Simulation summary

Calculations on AlGaSeSTe [Cc] with r²SCAN (remark: doubtful) yield a hole effective mass (harmonic mean over directions) of 1.633 m₀.

With r²SCAN, we obtain for As substituting for Se (site 1 of 2) in a sheet of ZrSe2I2 (1 in 12) a total spin magnetic moment of the cell of 1 μB and a largest on-site spin moment of 0.192 μB.

With PBEsol, we obtain for a neutral vacancy on the cobalt sublattice (VCo) in CoNi2Y3 [P4/mmm] (calculated in a cell of 24 atoms) a DOS within ~0.4 eV of E_F of 0.697 states/eV per atom.

With r²SCAN, we obtain for the (10-10) surface of TiV2 [P63/mmc] (13.0 Å film) a surface formation energy of 2.11 J/m2.

Calculations on CoAgCu5 [R3m] with EAM (force field) yield a lowest Γ-point phonon frequency excluding acoustic modes (imaginary reported as negative) of 32.74 cm-1.

With HSE06, we obtain for a neutral vacancy on the silicon sublattice (VSi) (site 1 of 3) in CGe2Si3 [Cm] (calculated in a cell of 36 atoms) a DOS within ~0.4 eV of E_F of 0.155 states/eV per atom.

Calculations on the (010) face of GaNi2S3 [Cc] (5.4 Å slab) with HISS yield a DOS within ~0.2 eV of E_F of 0.589 states/eV per atom.

With SOGGA, we obtain for the (001) face of NiRhY4 [C2/c] (7.6 Å slab) a theoretical E_gap of 0.00 eV.

With PBEsol, we obtain for Pb substituting for Ga in Ga6Ge5 [R-3c] (1 in 36) (remark: doubtful) an energy of substitution of 0.97 eV.

With HSE06, we obtain for a thin film exposing the (0001) face of CuPd3 (approximately 9 Å thick, with Zn on the outermost Cu sites) a WF of 4.90 eV.

Calculations on Cr8N [P4_2/mnm] with SevenNet-l3i5 (machine-learned potential) yield a bulk modulus K of 207 GPa.

With CAM-B3LYP, we obtain for LaScAs2Te2 [Pmn21] a theoretical E_gap of 2.80 eV.

With LDA, we obtain for the (010) surface of ScBi3O6 [P21/c] (12.3 Å film) (remark: doubtful: it includes the strain energy of another functional's geometry) a surface formation energy of 0.64 J/m2.

Calculations on the (110) face of S5Sc6 [C2/m] (10.3 Å slab) with PBEsol yield a theoretical E_gap of 0.00 eV.

Calculations on Lu substituting for Ba (site 2 of 2) in Ba4NiSbO8 [P2/m] (1 in 8) with HSE06 (remark: doubtful: it includes the strain energy of another functional's geometry) yield an energy of substitution of -1.75 eV.

Calculations on Y2BiSbO8 [Cmmm] with PBEsol yield a hole effective mass (harmonic mean over directions) of 1.958 m₀, a shear modulus (VRH average) of 68.07 GPa, an E_VRH of 178.1 GPa, a Poisson's ratio (Voigt–Reuss–Hill average) of 0.308 and a speed of sound (longitudinal, polycrystalline) of 6.199 km/s.

With PBEsol, we obtain for substitutional platinum on the copper site (PtCu) in AuCu2Pd5 [I4/mmm] (1-in-8 replacement) an energy of substitution of 0.12 eV.

With TM, we obtain for the (11-20) face of AgAuPdSn [P3m1] (9.2 Å slab) (remark: doubtful: it includes the strain energy of another functional's geometry) a surface formation energy of 1.03 J/m2.

Calculations on RuRh3 [P4/mmm] with SCAN+rVV10 yield a theoretical E_gap of 0.00 eV.

With PET-MAD-S 1.6 (machine-learned potential), we obtain for a neutral Al-on-Ru antisite in RuPtAl2 [P4/mmm] (32-atom cell, from the pure elements) a formation enthalpy of 1.85 eV.

With HLE16, we obtain for Bi2Co2ScTa [Pmn2_1] a theoretical E_gap of 0.66 eV.

With PBEsol+DMFT, we obtain for a neutral vacancy on the chromium sublattice (VCr) in B6CrTa2 [P6/mmm] (calculated in a cell of 36 atoms) a long-time d-shell moment in the paramagnet (maximum over sites) of 0.672 μB and a largest instantaneous d-shell moment m_inst of 1.977 μB.

Calculations on the (0001) face of Al2Ga2Rh3 [R-3m] (6.7 Å slab) with r2SCAN+SOC yield a WF of 4.64 eV.

Calculations on substitutional iridium on the iron site (IrFe) in L12 Fe3Pt [Pm-3m] (1-in-24 replacement) with HSE06 (remark: doubtful: the cells may be in different spin or electronic states, so their differences needn't come from the stated change) yield a DOS within ~0.4 eV of E_F of 0.419 states/eV per atom and a near-E_F spin polarization of -57.46 %.

Calculations on substitutional mercury on the thallium site (HgTl) (site 1 of 2) in ordered Cs0.5Rb0.5TlI2 [P2/m] (1-in-8 replacement) with PBEsol yield a total spin magnetic moment of the cell of 1 μB and a largest on-site spin moment of 0.396 μB.

With HSE06, we obtain for HfZrAu2 [P4mm] a theoretical E_gap of 0.00 eV.

Calculations on the (010) face of N6ScZr5 [C2/m] (9.6 Å slab) with LDA yield a WF of 3.06 eV.

Calculations on La2Pd2Pt [Immm] with HSE06 yield a theoretical E_gap of 0.00 eV.

Calculations on the (010) face of Ag4Al3 [Cm] (5.9 Å slab) with PBEsol yield a DOS within ~0.2 eV of E_F of 0.344 states/eV per atom.

With SCAN+rVV10, we obtain for the (100) face of AlAs2In2Sb [I-4m2] (6.5 Å slab) (remark: doubtful: it includes the strain energy of another functional's geometry) a surface formation energy of 0.70 J/m2.

With r²SCAN, we obtain for Al6As5Se [C2/m] a mean atomic volume of 18.4 Å3/atom.

Calculations on MnCr2TiSe6 [R3] with PBEsol yield a largest on-site spin moment of 3.425 μB.